{"formula": "CuCr2O4", "sg": "I41/amd", "case": "temperature: 300, grain: 20, mass of: Cu, mass: 16.0", "xc": "Boltzmann equation in r2SCAN+U, with Cu's mass set to 16", "remark": "without scattering by spins", "κ_lat,b(300 K) from r²SCAN+U BTE calculations with the mass of one atomic species changed [W m⁻¹ K⁻¹]": 11.86, "c-axis lattice thermal conductivity at 300 K from the Boltzmann transport equation in r2SCAN+U with the atomic mass of one element modified [W m⁻¹ K⁻¹]": 10.02, "average lattice thermal conductivity for a grain size of 20 nm at 300 K (BTE, r2SCAN+U, atomic mass of one element changed) [W m⁻¹ K⁻¹]": 3.95}